Calculated properties

Within optB88-vdW, tetragonal CuWTi in I4mm, No. 107 (remark: without LO-TO splitting) is found to have a highest optical phonon frequency at Γ of 242 cm-1.